* triclinic CuCd3InS5(01-2) surface (#1): DFT (r2SCAN) (remark: may be polar) surface energy per unit area 0.43 J m⁻²
* Zr3SnO8 (P2), (11-1) surface: DFT (PBEsol) surface energy per unit area 1.26 J m⁻²